Calculated properties

compound; system; functional; remark; closest bonding distance of adsorbate Ga to surface Nb [Å]
GaMe3 adsorbed on bare Nb(110); coverage 0.81 per nm², intact; rev-vdW-DF2; at best metastable, as a reacted form is lower in r2SCAN+rVV10; 2.76